Simulation summary

Compound & Space group & Case & Functional & Remark & Result \\
\hline
IGZO & P2/m, No. 10 & Hf-O pair (Hf_{In}–Oᵢ), cation-ordered structure, In site coordinated by 6 O, average distance 2.19 Å, total magnetic moment 1 μB for q = 0 and 0 μB for q = -1 & HSE06 + one-dimensional multiphonon theory & one charge is never the lowest (negative U); other routes probably dominate; such values missed their lab check badly, and real capture can be far faster & direct non-radiative multiphonon capture cross-section for electrons at 300 K, defect initially in charge state 0 1.1e-19 cm²; direct non-radiative multiphonon capture cross-section for electrons at 150 K, defect initially in charge state 0 1.4e-20 cm²; direct non-radiative multiphonon capture cross-section for electrons at 450 K, defect initially in charge state 0 2.9e-19 cm²; electron capture coefficient Cn at 300 K by direct multiphonon capture, initial charge state 0 2.7e-12 cm³/s; activation energy of the electron capture cross-section near 300 K, charge state 0 0.07 eV \\
3C-gallium phosphide & - & P-site Si (Si_{P}), spin-polarized, total moment 1 μB at charge state 0 and 0 μB at charge state -1 & HISS + one-dimensional multiphonon theory with HSE06 coupling & from an extrapolated curve; near or past the s-wave limit, so it only shows fast capture; such values missed their lab check badly, and real capture can be far faster & direct nonradiative multiphonon hole capture cross section at T = 300 K, initial charge state -1 9.7e-13 cm² \\
β-gallium oxide & - & N-H pair (N_{O}–Hᵢ), on O bonded to 3 Ga at 1.91 Å on average, magnetization 1 μB per cell at charge +3 and 0 μB per cell at charge +2, not the lowest-energy form at charge +2 & DD-r2SCAN + one-dimensional multiphonon theory with HSE06 coupling & the pair isn't bound at some charges; other routes probably dominate; depends on where the coupling is taken; such values missed their lab check badly, and real capture can be far faster & direct non-radiative multiphonon capture cross-section for electrons at 300 K, defect initially in charge state +3 8.6e-19 cm² \\
silicon-I & - & C-C pair (C_{Si}–C_{Si}), spin-polarized, total moment 0 μB at charge state 0 and 1 μB at charge state -1 & DD-r2SCAN + one-dimensional multiphonon theory with HSE06 coupling & the spin is unsure; may be a broken-symmetry spin state; the pair isn't bound at some charges; from an extrapolated curve; other routes probably dominate; such values missed their lab check badly, and real capture can be far faster & direct nonradiative multiphonon hole capture cross section at T = 300 K, initial charge state -1 2.2e-18 cm² \\
4H-silicon carbide & P6₃mc, No. 186 & C-O pair (Cᵢ–Oᵢ), spin-polarized, total moment 0 μB at charge state +2 and 1 μB at charge state +1 & DD-r2SCAN + one-dimensional multiphonon theory with HSE06 coupling & such values missed their lab check badly, and real capture can be far faster & direct nonradiative multiphonon hole capture cross section at T = 300 K, initial charge state +1 1.8e-20 cm² \\
polar orthorhombic hafnium oxide & Pca2₁, No. 29 & O self-interstitial (Oᵢ), M_tot = 0 μ_B at q = +2, M_tot = 1 μ_B at q = +1, metastable state at q = +2 & HSE06 + one-dimensional multiphonon theory & one charge is never the lowest (negative U); one vibration describes it poorly; such values missed their lab check badly, and real capture can be far faster & direct nonradiative multiphonon hole capture cross section at T = 300 K, initial charge state +1 1.1e-24 cm²; direct nonradiative multiphonon hole capture cross section at T = 450 K, initial charge state +1 8e-22 cm²; hole trapping coefficient at 300 K via direct multiphonon emission, trap charge state +1 prior to capture 6.9e-18 cm³/s \\
wurtzite gallium nitride & P6₃mc, No. 186 & F-Sc pair (F_{N}–Sc_{Ga}), spin-polarized, total moment 1 μB at charge state +1 and 0 μB at charge state 0 & HISS + one-dimensional multiphonon theory with HSE06 coupling & one charge is never the lowest (negative U); it has rearranged away from the named sites; such values missed their lab check badly, and real capture can be far faster & direct nonradiative multiphonon hole capture cross section at T = 300 K, initial charge state 0 2.4e-23 cm² \\
α-alumina & R3̄c, No. 167 & Al-site C (C_{Al}), spin-polarized, total moment 2 μB at charge state +3 and 1 μB at charge state +2 & HSE06 + one-dimensional multiphonon theory & the repulsion is overstated; such values missed their lab check badly, and real capture can be far faster & direct nonradiative multiphonon hole capture cross section at T = 300 K, initial charge state +2 3.3e-23 cm²; direct nonradiative multiphonon hole capture cross section at T = 450 K, initial charge state +2 6.7e-22 cm²; hole trapping coefficient at 300 K via direct multiphonon emission, trap charge state +2 prior to capture 2.7e-16 cm³/s; thermal activation energy of σp near 300 K, hole capture by the defect in charge state +2 0.20 eV \\
rhombohedral lanthanum aluminate & - & Al-site Ti (Ti_{Al}), spin-polarized, total moment 0 μB at charge state +1 and 1 μB at charge state 0 & HISS + one-dimensional multiphonon theory with HSE06 coupling & from an extrapolated curve; other routes probably dominate; depends on where the coupling is taken; such values missed their lab check badly, and real capture can be far faster & direct non-radiative multiphonon capture cross-section for electrons at 300 K, defect initially in charge state +1 1.5e-17 cm² \\
cubic gallium arsenide & - & Ga-site Na (Na_{Ga}), spin-polarized, total moment 1 μB at charge state -1 and 0 μB at charge state -2 & DD-r2SCAN + one-dimensional multiphonon theory with HSE06 coupling & from an extrapolated curve; such values missed their lab check badly, and real capture can be far faster & direct nonradiative multiphonon hole capture cross section at T = 300 K, initial charge state -2 3.6e-15 cm² \\
zinc blende Si₀.₅Ge₀.₅ & - & Ga-vacancy pair (Ga_{Si}–V_{Ge}), atomically ordered alloy, net magnetization 0 μB/cell (q = +1), 1 μB/cell (q = 0) & HISS + one-dimensional multiphonon theory with HSE06 coupling & the same atoms are lower as another defect; the carrier changes its orbital on the way; such values missed their lab check badly, and real capture can be far faster & direct nonradiative multiphonon hole capture cross section at T = 300 K, initial charge state 0 4.6e-14 cm² \\
monoclinic ZrO2 & P21/c & As on Zr's site, net spin 0 μB at charge +1 and 1 μB at charge 0 & HISS + one-dimensional multiphonon theory with HSE06 coupling & one charge is never the lowest (negative U); one vibration describes it poorly; the carrier changes its orbital on the way; from an extrapolated curve; other routes probably dominate; near or past the s-wave limit, so it only shows fast capture; such values missed their lab check badly, and real capture can be far faster & direct non-radiative multiphonon capture cross-section for electrons at 300 K, defect initially in charge state +1 1.9e-14 cm² \\